double perovskite WNiBa₂O₆ (transition: Néel) was studied in r²SCAN+U fit to orders, Monte Carlo, where its Néel temperature T_N from a fit to the energies of magnetic orderings equals 32 K.